MgCd3Zn2S6 (magnesium cadmium zinc sulfide) (P3m1, trigonal), -1% biaxial strain parallel to (11-20); LDA; mean electron effective mass 0.16 electron masses
RbSc2TlSe4 (rubidium scandium thallium selenide) (P-6m2, hexagonal), constrained to the RbY2TlSe4 lattice; r²SCAN; mean electron effective mass 1.12 electron masses
BrC6Cl4NO (P2_1, monoclinic); LDA; mean electron effective mass 4.72 electron masses
ordered Ba0.5Sr0.5ZrO3 (Amm2, orthorhombic), +1% biaxial strain parallel to (100); PBEsol (remark: doubtful: the result may have an error that comes from the set-up or the analysis); mean electron effective mass 0.62 electron masses
In2Hf2O7 (indium hafnium oxide) (C2/m, monoclinic), constrained to the Ga2Hf2O7 lattice; r²SCAN; mean electron effective mass 0.42 electron masses
BaCaMnO4 (barium calcium manganese oxide) (I4mm, tetragonal), uniaxial strain ∥ [001]: +1.5%, transverse dimensions constant; r²SCAN (remark: doubtful); mean electron effective mass 0.41 electron masses
AsGaO3 (P4mm, tetragonal); r2SCAN+D3(BJ); mean electron effective mass 0.32 electron masses
GaSSe (P1, triclinic); r²SCAN; mean electron effective mass 0.30 electron masses
Sn2BiNbO6 (tin bismuth niobium oxide) (R3, rhombohedral), uniaxial strain ∥ [11-20]: +4.5%, transverse dimensions constant; HSE06 (remark: doubtful); mean electron effective mass 1.57 electron masses
LiS (lithium disulfide) (P6_3/mmc, hexagonal), +1.5% biaxial strain parallel to (0001); r²SCAN; mean electron effective mass 0.58 electron masses
HfPtS4 (P1), at 3 GPa; rev-vdW-DF2 (remark: doubtful); mean electron effective mass 0.65 electron masses
Zr2Mo3WO16 (P1); r²SCAN; mean electron effective mass 1.82 electron masses
RbNaCdTe2 (rubidium sodium cadmium telluride) (Cm, monoclinic); BLYP; mean electron effective mass 0.18 electron masses
Ge3SnSeTe3 (R3m); r²SCAN; mean electron effective mass 0.23 electron masses
KTlCa2Br6 (potassium thallium calcium bromide) (R3, rhombohedral), constrained to the KTlPb2Br6 lattice; r²SCAN; mean electron effective mass 0.78 electron masses
Ba2PbTeO6 (C2/m); LAK (remark: doubtful); mean electron effective mass 0.45 electron masses
Cu2GaVS4 (I-4); PBEsol (remark: doubtful: the gap is so narrow that the bands may be inverted); mean electron effective mass 1.38 electron masses
LaOS2Sc (P4/nmm, tetragonal); TASK; mean electron effective mass 0.56 electron masses
C11H8BrN3O (P-1, triclinic), under 1 GPa; rev-vdW-DF2 (remark: doubtful); mean electron effective mass 2.84 electron masses
ScSb3Se4Te2 (Cm); r2SCAN+D3(BJ); mean electron effective mass 0.32 electron masses
C18H10Cl2As2 (P2_1/c, monoclinic); LDA; mean electron effective mass 2.57 electron masses
GeClBr (C2/m); GAM; mean electron effective mass 0.46 electron masses
ordered PbS0.2Se0.8 (Immm, orthorhombic); PBEsol (remark: doubtful); mean electron effective mass 0.12 electron masses
K3Nb2S11 (potassium niobium sulfide) (C2/c, monoclinic); AM05 (remark: doubtful: the differences between the cells may be largely numerical noise or rounding); mean electron effective mass 3.23 electron masses